C1 Hf4 N3 in No. 221
functional: DFT (r2SCAN)
remark: doubtful: it includes the strain energy of another functional's geometry
energy relative to the composition-weighted average of HfC and HfN in their Fm-3m forms: -52.41 meV per atom